Formula; Symmetry; System; Theory; Remark; Result
diamond cubic Si; Fd-3m; Te on Si's site next to interstitial O, charge 0, Cs symmetry, atom: the defect's O, with 2 Si as neighbours; DFT (r2SCAN); a nearby empty level may soften the modes too much; "Einstein wavenumber ν̃_E in the stiffest direction with the remaining atoms held fixed 1011 cm-1; ν̃_E (intermediate-stiffness axis, all other atoms fixed) 230 cm-1; Einstein wavenumber along the softest principal axis (all other atoms fixed) 147 cm-1"
4H-SiC; -; germanium–oxygen complex (Ge_Si–O_C), 4H polytype, charge +2, C3v symmetry, atom: the defect's O, with 3 Si and 1 Ge as neighbours; HSE06 at r2SCAN's lattice; -; Einstein wavenumber ν̃_E in the stiffest direction with the remaining atoms held fixed 417 cm-1